When Mg5ZnO6 (space group R32, No. 155) (+1% biaxial strain in the (0001) plane, other dimensions held) is calculated with WC, the ΔE vs. the undeformed cell is 2.077 meV/atom and the ⟨σ_∥⟩ (tension positive) is 2.826 GPa. When BaSr2ZrAl2O9 (space group P-3m1) (+0.5% biaxial strain in the (0001) plane) is calculated with PET-OMat-S (machine-learned potential), the ΔE vs. the undeformed cell is 0.523 meV/atom and the ⟨σ_∥⟩ (tension positive) is 1.321 GPa. We ran r2SCAN on In5Al2As4P3 (space group R3m, No. 160) (+4.5% shear strain between [1-100] and [0001]) and found that its ΔE vs. the undeformed cell is 5.004 meV/atom and its shear stress is 1.403 GPa. When Na2CdSnS4 (space group I-4, No. 82) (+2.25% shear strain between [110] and [001]) is calculated with PBEsol, the ΔE vs. the undeformed cell is 0.632 meV/atom and the shear stress is 0.342 GPa. We ran LDA on Sr2WO5 (space group C2/c, No. 15) (+2.4% biaxial strain in the (001) plane) and found that its ΔE vs. the undeformed cell is 9.834 meV/atom and its ⟨σ_∥⟩ (tension positive) is 2.739 GPa. When Cd3Hg3Se2Te4 (space group Cm, No. 8) (+2.4% uniaxial strain along [010], other dimensions held) is calculated with Stillinger-Weber (force field), the ΔE vs. the undeformed cell is 4.050 meV/atom and the tension-positive uniaxial stress is 1.675 GPa. We ran r2SCAN on NaAgHgGeSSe3 (space group P1) (+1% biaxial strain in the (010) plane) and found that its ΔE vs. the undeformed cell is 0.448 meV/atom and its ⟨σ_∥⟩ (tension positive) is 0.295 GPa. We ran PBEsol on Mg3Sb2 (space group P-3m1) (+1.5% uniaxial strain along [0001], other dimensions held) and found that its ΔE vs. the undeformed cell is 1.430 meV/atom and its tension-positive uniaxial stress is 1.185 GPa. When ZrS2 (space group P63mc, No. 186) (-4.5% biaxial strain in the (0001) plane) is calculated with rev-vdW-DF2, the ΔE vs. the undeformed cell is 49.29 meV/atom and the ⟨σ_∥⟩ (tension positive) is -8.275 GPa. When ZrPtGe (space group F-43m, No. 216) (-1.5% biaxial strain in the (001) plane) is calculated with PET-OMat-S (machine-learned potential), the ΔE vs. the undeformed cell is 5.349 meV/atom and the ⟨σ_∥⟩ (tension positive) is -2.906 GPa. We ran PBEsol on Ga2SbS4 (space group I4/m, No. 87) (+2.4% biaxial strain in the (001) plane, other dimensions held) and found that its ΔE vs. the undeformed cell is 3.873 meV/atom and its ⟨σ_∥⟩ (tension positive) is 0.953 GPa. We ran r²SCAN+rVV10 on beta-cristobalite SiO2 (space group I-42d, No. 122) (-1% uniaxial strain along [110]) and found that its ΔE vs. the undeformed cell is 0.491 meV/atom and its tension-positive uniaxial stress is -0.471 GPa. When Cd2Zn3S2Te3 (space group R3m, No. 160) (+2.4% biaxial strain in the (0001) plane) is calculated with PET-OMat-S+D3(BJ) (machine-learned potential), the ΔE vs. the undeformed cell is 8.884 meV/atom and the ⟨σ_∥⟩ (tension positive) is 2.108 GPa. We ran LDA on Sc2AlGaN4 (space group C2/m, No. 12) (+2.4% biaxial strain in the (001) plane) and found that its ΔE vs. the undeformed cell is 12.95 meV/atom and its ⟨σ_∥⟩ (tension positive) is 8.385 GPa. When GaAl2BN4 (space group I-42m, No. 121) (-3% biaxial strain in the (001) plane) is calculated with r2SCAN, the ΔE vs. the undeformed cell is 21.97 meV/atom and the ⟨σ_∥⟩ (tension positive) is -12.85 GPa. We ran PBEsol on Ca2AuO2Br (space group R-3m, No. 166) (-4.5% biaxial strain in the (0001) plane, other dimensions held) and found that its ΔE vs. the undeformed cell is 40.77 meV/atom and its ⟨σ_∥⟩ (tension positive) is -8.262 GPa. We ran r2SCAN on Mg3Ga2O6 (space group R3m, No. 160) (-0.8% biaxial strain in the (0001) plane) and found that its ΔE vs. the undeformed cell is 1.432 meV/atom and its ⟨σ_∥⟩ (tension positive) is -2.638 GPa. When GaAl2P3 (space group I-4m2) (-1% biaxial strain in the (001) plane) is calculated with r2SCAN, the ΔE vs. the undeformed cell is 1.926 meV/atom and the ⟨σ_∥⟩ (tension positive) is -1.484 GPa. When MgHg4Se4Te (space group I-4m2, No. 119) (+3.6% biaxial strain in the (001) plane) is calculated with PET-OMat-S (machine-learned potential), the ΔE vs. the undeformed cell is 8.884 meV/atom and the ⟨σ_∥⟩ (tension positive) is 1.238 GPa. We ran PBEsol on hexagonal La2O3 (space group P-3m1, No. 164) (+0.8% biaxial strain in the (10-10) plane) and found that its ΔE vs. the undeformed cell is 0.651 meV/atom and its ⟨σ_∥⟩ (tension positive) is 0.951 GPa. We ran AM05 on AlB2P2As (space group I-4m2, No. 119) (-1% biaxial strain in the (001) plane) and found that its ΔE vs. the undeformed cell is 2.287 meV/atom and its ⟨σ_∥⟩ (tension positive) is -2.485 GPa. We ran rVV10 on Bi3S3O2 (space group I4/mmm, No. 139) (+3% uniaxial strain along [100]) and found that its ΔE vs. the undeformed cell is 5.208 meV/atom and its tension-positive uniaxial stress is 2.586 GPa. We ran PBEsol on Na2AgCl3 (space group Immm, No. 71) (-2% biaxial strain in the (001) plane) and found that its ΔE vs. the undeformed cell is 2.768 meV/atom and its ⟨σ_∥⟩ (tension positive) is -1.056 GPa. When CsBi2F7 (space group Cmmm) (+1.5% uniaxial strain along [001], other dimensions held) is calculated with PET-MAD-S 1.6 (machine-learned potential), the ΔE vs. the undeformed cell is 1.802 meV/atom and the tension-positive uniaxial stress is 1.984 GPa. When In5AlAs3Bi3 (space group P3m1, No. 156) (-2% uniaxial strain along [11-20]) is calculated with r2SCAN, the ΔE vs. the undeformed cell is 2.310 meV/atom and the tension-positive uniaxial stress is -1.120 GPa. When Ta2CrIr (space group P4/mmm) (-2.4% biaxial strain in the (001) plane) is calculated with PET-OMAD-S (machine-learned potential), the ΔE vs. the undeformed cell is 13.19 meV/atom and the ⟨σ_∥⟩ (tension positive) is -4.646 GPa. We ran r²SCAN+SOC on SrGeF6 (space group Fm-3m, No. 225) (+1.2% biaxial strain in the (111) plane) and found that its ΔE vs. the undeformed cell is 0.569 meV/atom and its ⟨σ_∥⟩ (tension positive) is 0.412 GPa. We ran PBEsol on CuAu-I Ga0.5Al0.5As (-2.25% biaxial strain in the (100) plane, other dimensions held) and found that its ΔE vs. the undeformed cell is 13.34 meV/atom and its ⟨σ_∥⟩ (tension positive) is -4.299 GPa. We ran PET-OMat-S (machine-learned potential) on B3N2P (space group I-4m2, No. 119) (+3% uniaxial strain along [100]) and found that its ΔE vs. the undeformed cell is 9.968 meV/atom and its tension-positive uniaxial stress is 13.48 GPa. We ran MS-PBEl on ordered Zr0.5Ti0.5O2 (space group C2, No. 5) (+3% biaxial strain in the (001) plane) and found that its ΔE vs. the undeformed cell is 14.97 meV/atom and its ⟨σ_∥⟩ (tension positive) is 5.774 GPa. We ran SevenNet-0 (machine-learned potential) on BaRh2GaAs (space group I4mm, No. 107) (-0.5% biaxial strain in the (100) plane) and found that its ΔE vs. the undeformed cell is 0.250 meV/atom and its ⟨σ_∥⟩ (tension positive) is -0.369 GPa. When ordered In0.25Ga0.75N (space group R3m, No. 160) (+2.25% shear strain between [1-100] and [11-20]) is calculated with PBEsol, the ΔE vs. the undeformed cell is 1.914 meV/atom and the shear stress is 2.204 GPa.